DFT results

| formula | space group | system | functional | remark | result |
|---|---|---|---|---|---|
| GaAs (gallium arsenide) | - | P_{Ga} defect, net charge: +1, unpaired electrons: 1 | DFT (r2SCAN) | - | distance from P to As (the nearest As) 2.42 Å; stretching force constant between P and As (the nearest As) 4.4 eV/Å²; distance from P to As (the 2nd to 4th nearest As) 2.47 Å; stretching force constant between P and As (the 2nd to 4th nearest As) 2.4 eV/Å² |
| reaction AsHF(g) → AsF(g) + H(g) | - | - | PBE0-D3(BJ)//ωB97X-D3(BJ) | not checked against measurements | bond dissociation energy at 0 K 2.72 eV |
| monoclinic gallium oxide | - | S_{O} defect, lowest-energy configuration for each charge state | hybrid DFT (HSE06) | not checked against measurements | change in formation energy at a hydrostatic volume change of -1.5% (charge +2, Fermi level at the valence band top) 186 meV; change in formation energy at a hydrostatic volume change of +1.5% (charge +2, Fermi level at the valence band top) -186 meV; change in formation energy at -2% biaxial strain in the (001) plane (charge +2, Fermi level at the valence band top) 214 meV; change in formation energy at +2% biaxial strain in the (001) plane (charge +2, Fermi level at the valence band top) -11 meV; change in formation energy at -1% strain under uniaxial stress along [100] (charge +2, Fermi level at the valence band top) -38 meV; change in formation energy at +1% strain under uniaxial stress along [100] (charge +2, Fermi level at the valence band top) 43 meV |
| bare TiN(100) | - | reaction [C2H5S]* + Ru(tmm)(CO)3 → [C2H5S]Ru(tmm)(CO)2* + CO (Ru(tmm)(CO)3 = tricarbonyl(trimethylenemethane)ruthenium) at a full inhibitor layer of ethanethiol (bound by EtSH → C2H5S* + ½ H2; 5.0 per nm²), 1.78 nm² cell | r²SCAN+rVV10 | not checked against measurements; an unconfirmed saddle; other bonds change too | transition-state energy (relative to the separated reactants) 1.70 eV |
| single gas-phase pair of neutral Sb and Hg atoms | - | most stable electronic state found, E = 0 for the dissociated atoms | scalar-relativistic ωB97M-V | not checked against measurements | interaction energy (0.4 Å apart) 8793.7 eV; interaction energy (0.45 Å apart) 6149.7 eV; interaction energy (0.5 Å apart) 4456.7 eV; interaction energy (0.6 Å apart) 2508.2 eV; interaction energy (0.7 Å apart) 1455.4 eV; interaction energy (0.8 Å apart) 871.8 eV |
| ordinary Al–O bond in the vicinity of the interface of amorphous ZrO2 on amorphous Al2O3 | - | 1.0 Å into the amorphous Al2O3 from interface 1, total charge 0, reaction: among the atoms of Al-O + HF, a step that breaks Zr-F, Zr-F, O-Al, O-H and Al-O and forms O-H, Al-F and Al-F | r²SCAN+rVV10 + transition-state theory with a kT/h prefactor | one path at one site in one model; a more direct path may be much lower; an end point may not be fully relaxed; not checked against measurements | log10 of the zero-point-corrected forward rate per second (at 125 °C) -5.5; log10 of the zero-point-corrected forward rate per second (at 400 °C) 2.2; log10 of the zero-point-corrected reverse rate per second (at 125 °C) -7.3; log10 of the zero-point-corrected reverse rate per second (at 400 °C) 1.2 |
| amorphous SiO2 slab bearing 4.1 surface Si-CH3 groups per nm² | - | RuO4 adsorbed, surface cell area 1.45 nm², p = 10 Pa | transition-state theory on ωB97M-V//r²SCAN+rVV10 | not checked against measurements; a lower, reacted state exists; one patch of a glass that a learned potential made; the slab may have a lower form | log10 of the equilibrium fractional coverage by the intact molecule, ignoring reactions (250 °C) -6.8 |
| AlP (aluminum phosphide) | F-43m | substitutional Mg on the Al site at the (111) intrinsic stacking fault, charge state -1, relative to its bulk site on the lower-energy side of the polar fault | HSE06 on r²SCAN geometries (VASP) | not checked against measurements; uncertain by about 0.005 eV from the potential step across the fault | site energy (0.4 Å from the fault's middle towards the cation face, in hexagonal stacking) -0.011 eV; site energy (2.8 Å from the fault's middle towards the anion face, in hexagonal stacking) -0.021 eV |
| SiO2/Si(001) (model 3) | - | Si dangling bond (backed by three Si, a centre of the Pb family) near the interface, 0.9 Å into the Si from interface 1, total charge 0, reaction: Si• + H2 → Si-H + H | r²SCAN+rVV10 | one path at one site in one model; the released atom ends up bonded, not free; the same calculation in HSE06 missed its lab check | energy of the initial state relative to the neutral dangling bond alone and H2 in the gas -0.03 eV; energy of the transition state relative to the neutral dangling bond alone and H2 in the gas 1.10 eV; energy of the final state relative to the neutral dangling bond alone and H2 in the gas 0.45 eV; reaction energy from separated reactants to separated products 1.20 eV |
| dissociative electron attachment to gas-phase GeClBr2 yielding Br⁻ and GeClBr | - | - | r²SCAN-D4//ωB97X-D3(BJ) | not checked against measurements | thermochemical threshold energy at 0 K -1.67 eV |
| polar orthorhombic Hf0.5Zr0.5O2 (space group 29) with cation-site Sc at 6.25% and compensating O vacancies on 1.56% of the O sublattice | - | film orientation (111), biaxial strain +2%, one Hf15Zr15Sc2O63 SQS, switching path: uniform, polar ↔ spacer layer swap | DFT-LDA | the same calculation in r2SCAN+rVV10 missed its lab check; real films switch at far lower fields | intrinsic coercive field from the path's steepest slope (forward) 7.9 MV/cm; intrinsic coercive field from the path's steepest slope (backward) 8.1 MV/cm |
| a-HfO2, initial OH density 6.7 nm⁻², OH → F exchange 6.7 nm⁻² | - | surface area of 1.20 nm² per cell | r²SCAN+rVV10 | a rebuilt layer, which a real surface needn't reach; one patch of a glass that a learned potential made | mean Bader charge before the modification (surface Hf bonded to 1 F of the added atoms) 2.71 e; mean Bader charge after the modification (surface Hf bonded to 1 F of the added atoms) 2.72 e; mean length of the intact back bonds to O before the modification (surface Hf bonded to 1 F of the added atoms) 2.149 Å; mean length of the intact back bonds to O after the modification (surface Hf bonded to 1 F of the added atoms) 2.136 Å |
| amorphous In-Ga-Zn-O (In:Ga:Zn = 4:2:3) | - | Ga atom (bonded to 4 O at 1.84 to 1.90 Å), melt-quench model no. 3, without defects | HSE06 on r²SCAN geometries | such values missed their lab check; a learned potential made the glass | quadrupole coupling C_Q of ⁷¹Ga -22.2 MHz |
| NH3 on 4H-SiC(0001) terminated by one OH group per surface Si atom | - | coverage 1.02 × 10¹⁴ cm⁻², molecular state | RPBE-D3//r²SCAN+rVV10 | not checked against measurements; an idealized termination | adsorption energy (negative if bound) -0.37 eV |
| CH2CCH on the Al/Rh-terminated (110) surface of RhAl | - | - | RPBE//rev-vdW-DF2 | the same calculation in rev-vdW-DF2 missed its lab check | formation energy (against CH4(g) and H2(g)) 4.31 eV |
| single gas-phase pair of neutral B and Pt atoms | - | most stable electronic state found, E = 0 for the dissociated atoms | scalar-relativistic MP2 | not checked against measurements | interaction energy (0.5 Å apart) 612.2 eV; interaction energy (0.6 Å apart) 344.9 eV; interaction energy (0.7 Å apart) 200.6 eV |
| dissociative electron attachment to gas-phase VO(NH2) yielding O⁻ and V(NH2) | - | - | CCSD(T)//ωB97X-D3(BJ) | not checked against measurements; some of this molecule's thresholds have a large triples correction | thermochemical threshold energy at 0 K 5.14 eV |
| interstitial O at the (101) twin boundary in C54 TiSi2 | - | 2.49 solute atoms per nm², with a the shortest axis and c the longest | PBEsol + Landauer transport | the same calculation in r2SCAN missed its lab check on pure metals' clean boundaries; may not be converged | specific resistance added to the clean boundary's 0.363 fΩ m²; specific resistance 1.33 fΩ m²; mean electron reflection probability 46.2 %; Landauer conductance per area 0.3463 ×10¹⁵ S/m² |
| 2H-tungsten diselenide | - | Na_{i} defect | hybrid DFT (HSE06) | - | distance from the Na atom to its nearest neighbour, Se (charge +1) 2.65 Å |
| CH3C(CH)O* → CH3C(C)O* + H* on the Al-terminated RuAl(100) surface | - | - | optB88-vdW//rev-vdW-DF2 | the same calculation in rev-vdW-DF2 missed its lab check; a much lower path may exist | activation barrier from the adsorbed reactant 1.60 eV |
| amorphous Si36N22C28H54 (SiCN:H, [H] = 39 at.%) | - | reaction Si-H + H2 → Si-H + H2 of one molecule with one Si-H bond, at one 1.5 Å bond picked as typical, with the attacked Si bonded to 1 H, 1 N and 2 C, and the leaving H to 1 Si, with the molecule beside it, before it reacts | r²SCAN+rVV10 | the glass is a bond-switching model | Bader charge of the attacked Si 2.83 e; Bader charge of the leaving H -0.68 e; Bader charge of the molecule's attacking H -0.01 e; Bader charge of the transferred H 0.00 e |
| perovskite PrScO3 | - | stress-free, space group Pnma, pseudocubic axes a ≤ b ≤ c | PBEsol on r²SCAN+rVV10 geometries | not checked against measurements | mean Born effective charge of Pr along a 3.72 e; mean Born effective charge of Pr along b 4.16 e; mean Born effective charge of Pr along c 4.16 e; mean Born effective charge of Sc along a 4.03 e; mean Born effective charge of Sc along b 4.06 e; mean Born effective charge of Sc along c 4.06 e |
| Mo(NH)Br adsorbed on Mo/N-terminated β-Mo2N(001) | - | - | r²SCAN+rVV10//rev-vdW-DF2 | the same calculation in rev-vdW-DF2 missed its lab check | formation energy (against Mo(s), HBr(g), NH3(g) and H2(g)) -1.93 eV |
| TMGa precursor adsorbed on a bare (110)-oriented In0.5Ga0.5As substrate | - | coverage 0.69 × 10¹⁴ cm⁻², molecular state | rev-vdW-DF2//r²SCAN+rVV10 | the same calculation in r2SCAN+rVV10 missed its lab check; the alloy is an ordered stand-in; at best metastable, as a reacted form is lower in r2SCAN+rVV10 | adsorption energy (negative if bound) -0.81 eV |